Simulation summary

r²SCAN gives the 99Ru Mössbauer effect in RuPt6Zn (space group P4/mmm) a δIS (Ru, rel. to Ru metal) of -0.44 mm/s, a Ru Mössbauer quadrupole coupling constant e²qQ of 0.09 mm/s, an electric field gradient Vzz at Ru of 1.11 ×10²¹ V/m² and a η of the EFG at Ru of 0.00.